DFT results

Compound, Space group, System, Method, Result
Hf₆NO, R3̄, at 6 GPa, AM05, computed band-gap energy 0.0 eV
Ag₂Cs₃I, P4/mmm, -, r²SCAN, electron effective mass m* 0.36 mₑ
Hg₂MgS₃, Cc, -1.2% uniaxial strain along [010], HSE, computed smallest valence-to-conduction band gap at the same k-point 1.658 eV; strain energy E_s 0.613 meV atom⁻¹; uniaxial stress (tension positive) -0.645 GPa
Zr4O2SbS, P-6m2, +2.25% shear strain between [0001] and [1-100], r²SCAN, mean distance to the closest neighbouring atom 2.409 Å; shortest center-to-vertex distance in the Sb coordination polyhedron 2.927 Å; d_max from Sb to its first coordination shell 3.000 Å